First-principles data

Compound  Space group  Case  Functional  Remark  Surface energy per unit area [J m⁻²]
CoSi  P213  (210) surface, outer planes as cut: Co/Si/Si/Co at depths of 0.0/0.1/0.2/0.3 Å  rev-vdW-DF2  not checked against measurements  2.96